Computed values

low-density a-SiO2, one Ne atom, at the bottleneck of one simulation cell, centered 2.93 Å from the nearest atom of the unperturbed glass, shortest guest–host contact Ne···O 2.95 Å / transition-state theory on r2SCAN+rVV10 (remark: not checked against measurements; the glass is a bond-switching model; may be far too high, as there is hardly a barrier; a lower path may be missing; the top is approximate, as no saddle converged; uncertain by an order of magnitude or more; a real film may be far more permeable) / common logarithm of that cell's permeation coefficient in mol/(m s Pa) for a dilute gas at 25 °C: -11.6 / common logarithm of that cell's permeation coefficient in mol/(m s Pa) for a dilute gas at 200 °C: -11.9 / common logarithm of that cell's permeation coefficient in mol/(m s Pa) for a dilute gas at 400 °C: -12.1 / common logarithm of that cell's permeation coefficient in mol/(m s Pa) for a dilute gas at 900 °C: -12.2